r2SCAN+SOC predicts that tetragonal Y3Ru2In (P4/mmm, no. 123) has an electronic density of states near the Fermi level (within about 0.4 eV) of 0.494 states/eV per atom.